First-principles data

At the DFT-PBE level, Y₃Al₂InN₆ (space group P3m1) shows a computed band gap E_g of 1.34 eV. According to DFT-PBEsol, BaSrRhO4 (space group I4mm) has a computed band gap E_g of 0.00 eV. At the optB88-vdW level, a two-dimensional crystal of In₃GaSe₄ (space group Pm) (1 layer) shows a computed band gap E_g of 1.38 eV. According to DFT-PBE, Ni₃GeSi₂(0 0 1) (space group Pmmn) (9.5 Å film) has a computed band gap E_g of 0.00 eV. At the WC level, rutile HfO₂(0 0 1) (8.0 Å film) shows a computed band gap E_g of 3.24 eV. Measurements on bulk HfO2 (phase not stated) find a band gap of 6.0 eV. At the DFT (LDA) level, the (010) surface of TiVWN3 (space group Amm2) (8.5 Å film) shows a computed band gap E_g of 0.00 eV. At the DFT-PBE level, Si₂CGe (space group P4̄m2) shows a computed band gap E_g of 0.00 eV. At the DFT (LDA) level, a two-dimensional crystal of PbZnO₂ (space group P4mm) (1 layer) shows a computed band gap E_g of 2.07 eV. At the DFT (LDA) level, AgTaO₃(112̄0) (space group R3̄c) (8.2 Å film) shows a computed band gap E_g of 1.63 eV. At the DFT-HSE06 level, ScAlO₃ (space group R32) shows a computed band gap E_g of 6.35 eV. According to DFT-PBE, the (11-20) surface of GeSiCSn (space group P3m1) (7.5 Å film) has a computed band gap E_g of 0.16 eV. At the DFT-r2SCAN level, a (110) slab of NiCuAl (about 12 Å thick, with In for the outermost Al) shows a computed band gap E_g of 0.00 eV. According to DFT-HSE06, the (11-20) surface of CdHgTe2 (space group P3m1) (9.2 Å film) has a computed band gap E_g of 1.89 eV. At the DFT-HSE06 level, Li₄Zn₄As₃P (space group P4̄3m) shows a computed band gap E_g of 1.63 eV. According to AM05, NbRu₂Al (space group P4/mmm) has a computed band gap E_g of 0.00 eV. At the HSEsol level, LiC (space group Immm) shows a computed band gap E_g of 4.68 eV.